Formula  Symmetry  Functional  Cell volume per atom [Å3/atom]
Mg3ZnSe2Te2  Pmm2  DFT (r2SCAN)  28.8